Formula & Space group & Case & Method & Remark & Result & experimental value \\
\hline
zirconium sulfide (ZrS3) & P2_1/m & - & SCAN0 & - & calculated minimum direct energy gap 2.993 eV & smallest direct gap = 2.57 eV (ZrSe3 type, single crystal, E perpendicular to b, optical absorption) \\
POCl3 & Pmn2_1 & - & PBEsol+D3(BJ) & - & calculated minimum direct energy gap 4.858 eV & - \\
rock-salt ZnS & Fm-3m & -0.8% biaxial strain in the (001) plane & HSE06 hybrid DFT & - & calculated minimum direct energy gap 3.381 eV & unstrained ZnS (zincblende, F-43m): band gap = 3.7 eV (300 K) \\
PbHg3SeTe3 & Pmm2 & - & HSE06 hybrid DFT & - & calculated minimum direct energy gap 1.367 eV & - \\
lead cadmium tin selenide (Pb6CdSnSe8) & P2/m & - & TPSSh & - & calculated minimum direct energy gap 0.510 eV & - \\
cesium potassium silver antimonide (Cs3K2AgSb2) & R-3m & -1.2% (10-10) biaxial strain & evGW0@PBEsol & - & calculated minimum direct energy gap 2.250 eV & - \\
BiZnPTe & R-3m & +0.5% (0001) biaxial strain & DFT-LDA & - & calculated minimum direct energy gap 0.481 eV & - \\
calcium platinum oxide (Ca2PtO4) & Cmmm & at p = 3 GPa & DD-PBE0 & - & calculated minimum direct energy gap 4.070 eV & - \\
CH4N2Se & P2_1/c & - & r2SCAN+D3(BJ) & - & calculated minimum direct energy gap 4.255 eV & - \\
SnC2N2Se2 & P-1 & at p = 2 GPa & GW (G0W0 from r2SCAN) & - & calculated minimum direct energy gap 3.348 eV & - \\
strontium molybdenum selenide (SrMoSe4) & I4_1/amd & - & B3PW91 & - & calculated minimum direct energy gap 1.741 eV & - \\
Cs2InSb & P21/m & -0.5% uniaxial strain along [010] & HSE06 hybrid DFT & - & calculated minimum direct energy gap 0.805 eV; directionally averaged hole effective mass (harmonic mean) 1.248 m_0; E_strain 0.107 meV per atom; uniaxial stress (+ tensile, − compressive) -0.140 GPa & - \\
GaB3N4 & Imm2 & at 6 GPa & r2SCAN+D4 & - & calculated minimum direct energy gap 2.398 eV & - \\
Al2Se3S2 & Cm & -2% uniaxial strain along [010] & r2SCAN0 & - & calculated minimum direct energy gap 3.813 eV & - \\
Ge2SiN4 & I-42d & -2% uniaxial strain along [001] & evGW0@PBEsol & - & calculated minimum direct energy gap 4.639 eV; median optical excitation energy 11.01 eV & - \\
C7H4BrNO & P2_1 & at p = 2 GPa & r2SCAN0 & - & calculated minimum direct energy gap 4.350 eV & - \\
Ge2SnSiO8 & Pmmm & uniaxially strained by +2% along [001] & evGW0@PBEsol & - & calculated minimum direct energy gap 3.910 eV & - \\
Sr2AsF & R-3m & - & r2SCAN meta-GGA & - & calculated minimum direct energy gap 1.595 eV & - \\
Sr2CaBN3 & P4/mmm & - & DFT-LDA & - & calculated minimum direct energy gap 0.773 eV & - \\
BaCa2InO4F & I4/mcm & - & SCAN & - & calculated minimum direct energy gap 3.799 eV & - \\
sodium lanthanum titanium oxide (NaLaTi2O6) & P4/mmm & uniaxially strained by +0.8% along [110] & HSEsol & - & calculated minimum direct energy gap 3.596 eV & - \\
AlSCl & R3m & - & M06-HF & - & calculated minimum direct energy gap 10.51 eV & - \\
ZnGa2S2TeSe & P1 & uniaxially strained by -0.8% along [001] & HSE06 hybrid DFT & - & calculated minimum direct energy gap 2.497 eV; median optical excitation energy 6.325 eV; E_strain 0.419 meV per atom; uniaxial stress (+ tensile, − compressive) -0.615 GPa & - \\
tin mercury selenide (SnHg3Se4) & I-42m & uniaxially strained by +2% along [100] & DFT-LDA & doubtful: the gap is so narrow that the bands may be crossed or inverted & calculated minimum direct energy gap 0.996 eV & - \\